Calculated properties

formula  symmetry  case  theory  remark  result
gaseous α-terpinene  -  name: 1-isopropyl-4-methyl-1,3-cyclohexadiene  G0W0@ωB97X-D3(BJ)//ωB97X-D3(BJ)  -  BE of occupied level 13 (levels counted from the highest, degeneracies grouped) 15.0 eV; BE of occupied level 14 (levels counted from the highest, degeneracies grouped) 15.1 eV; BE of occupied level 15 (levels counted from the highest, degeneracies grouped) 15.5 eV; BE of occupied level 16 (levels counted from the highest, degeneracies grouped) 16.1 eV; BE of occupied level 17 (levels counted from the highest, degeneracies grouped) 16.3 eV; BE of occupied level 18 (levels counted from the highest, degeneracies grouped) 18.1 eV
wurtzite AlN  P63mc  Sc on Al's site next to a vacancy of Al, charge -1, spin 1, about Cs symmetry, nucleus: N with 4 Al at 1.88 to 1.90 Å, 2.9 Å from the atom with the most spin, mean of 2 alike  PBEsol on HSE06 geometries  -  ¹⁴N Fermi contact hyperfine constant 1.30 MHz; ¹⁴N anisotropic hyperfine constant b (A∥ = a + 2b) 1.22 MHz; ¹⁴N nuclear quadrupole coupling constant -0.03 MHz; Voronoi spin population of the atom 0.044 electrons
second intermediate in the aqueous cleavage of the Si-Ge bond of Si(OH)2-Ge on an edge of a ten-atom cage cut from silicon and capped with H, as on a (100) face, with Si elsewhere (a cluster model of SiGe) by F⁻  -  3 further explicit waters, etchant at 1 mol/L, associative path; at this point: with the bond broken and a new group on the center  B3LYP-D4/C-PCM  -  length of the Si–Ge bond to the leaving group 4.261 Å; Si-F bond length (entering group) 1.630 Å; angle θ between the newly formed bond and the bond to the leaving group (LG) 97 degrees
hexagonal tungsten monocarbide (WC)  P-6m2, hexagonal  beryllium impurity atoms dissolved, chemical potentials bounded by the elemental phases or spontaneous vacancy formation, competing compounds not considered  r²SCAN  this method missed its lab check; may not be converged with the cell's size; this route is in doubt  Q (V_W mechanism, equilibrium, W-rich, from the most stable site) 12.81 eV; Q (V_W mechanism, equilibrium, C-rich, from the most stable site) 11.88 eV
a shorted capacitor of polar (Pca21) Hf0.5Zr0.5O2 (001) between Ti-ended TiN(111) electrodes  -  8 cation planes thick, ordered alloy, rock-salt TiN strained to fit the film, abrupt single-domain model, polarization counted from cubic fluorite, polarized from bottom to top, with one added H atom in the top electrode, one per 79 Å², neutral cell  PBEsol with a finer k-mesh on r2SCAN+rVV10 geometries  not checked against measurements; the film became distorted at an interface  incorporation energy of the added H relative to H2 at 0 K, uncorrected 1.91 eV
Au(111) at zero adsorbate coverage  -  etch step Cl2(g) → Cl (on 2 Au) + Cl (on 3 Au) (Cl2 breaking its Cl-Cl bond), 1.16 nm² surface cell  transition-state theory on rev-vdW-DF2//r2SCAN+rVV10  not checked against measurements; a structure isn't fully relaxed  log10 of the barrier-crossing rate constant in s⁻¹ from the initial state, 25 °C 11.4; log10 of the barrier-crossing rate constant in s⁻¹ from the initial state, 250 °C 11.6; log10 of the barrier-crossing rate constant in s⁻¹ from the initial state, 600 °C 11.7
free-standing (-111) slab of monoclinic (P21/c) Hf0.5Zr0.5O2 with 6 cation layers  -  Hf and Zr in alternate planes, with 2 H2O taken up on each face, doped with 2 N for O and 1 O vacancy per 44 Å² cell, dopants in the middle layers  r2SCAN+rVV10  not checked against measurements; sensitive to the arrangement of H  average bond-vector distortion on doping, cation layer 1 counted from the higher-vacuum-level face of the undoped film 0.06 Å; average bond-vector distortion on doping, cation layer 2 counted from the higher-vacuum-level face of the undoped film 0.14 Å; average bond-vector distortion on doping, cation layer 3 counted from the higher-vacuum-level face of the undoped film 0.43 Å; average bond-vector distortion on doping, cation layer 4 counted from the higher-vacuum-level face of the undoped film 0.03 Å; average bond-vector distortion on doping, cation layer 5 counted from the higher-vacuum-level face of the undoped film 0.01 Å; average bond-vector distortion on doping, cation layer 6 counted from the higher-vacuum-level face of the undoped film 0.01 Å
adsorbed HCOO on Rh(211) with preadsorbed Cl at 5.6 atoms/nm²  -  surface cell area 1.07 nm²  RPBE//rev-vdW-DF2  the same calculation in rev-vdW-DF2 missed its lab check on clean surfaces  formation energy w.r.t. H2O(g) + CH4(g) + H2(g) 2.83 eV; shift in adsorption energy vs. the clean surface (positive if weaker) 1.40 eV
MnP-type NiSi (101) twin boundary with Mo in place of Si  -  areal solute density 1.98 atoms/nm²  PBEsol + Landauer transport  the same calculation in r2SCAN missed its lab check on pure metals' clean boundaries; a lower structure may exist; may not be converged  solute contribution to the specific grain boundary resistance 0.75 fΩ m²; Sharvin-corrected specific resistance 2.35 fΩ m²; 1 − T̄ (T̄ = mean electron transmission probability) 59.9 %; Landauer G/A 0.2542 ×10¹⁵ S/m²
a single Ga adatom on Ir(111)  -  -  transition-state theory on r2SCAN+rVV10  this method missed its lab check on barriers  per-path rate constant for hopping in the lowest-barrier direction at 25 °C 7.1e+09 s⁻¹; per-path rate constant for hopping in the lowest-barrier direction at 100 °C 2.3e+10 s⁻¹; per-path rate constant for hopping in the lowest-barrier direction at 250 °C 8.8e+10 s⁻¹
a single Mo adatom on two layers of pseudomorphic Cu on Pt(111)  -  -  GGA-PBEsol  the same calculation in r2SCAN+rVV10 missed its lab check on metal adatoms; the adatom is metastable, as it's lower once it enters or rearranges the surface; it's partly embedded in the top layer; functionals disagree on its spin; the added element's arrangement is assumed  E_ads (vs. isolated atom, negative = bound) -3.738 eV
elemental silicon (Si)  -  Sn(Si)–N(i) pair, spin state with total moment 0 μB for defect charge +1 and 1 μB for defect charge 0  r²SCAN  such barriers missed their lab check, and real ones can be far lower  Marcus barrier for electron capture in charge state +1 0.28 eV; classical hole trapping barrier from configuration-coordinate potential energy curves, defect charge 0 before capture 0.23 eV; Marcus hole-capture barrier, q = 0 0.20 eV